Computed values

formula & space group & functional & result \\
\hline
Mg3O4Sr & Pm-3m & r2SCAN & cell volume per atom 11.9 A^3/atom \\
CuNbTi & P4/nmm & r2SCAN & bulk elastic modulus 148 GPa \\